Simulation summary

## inward diffusion of S at the Si/Ti-terminated C54-TiSi2(131) surface, axes a < b < c, 1.4 S atoms/nm², from its most stable site on the surface to that 2.15 to 4.3 Å deep
rev-vdW-DF2 results
remark: not checked against measurements; rough, as the saddle is mainly a motion of other atoms; the saddle leads to a state with a displaced host atom
zero-point correction to the barrier: -0.01 eV
rate prefactor (300 °C): 3.8e+12 s⁻¹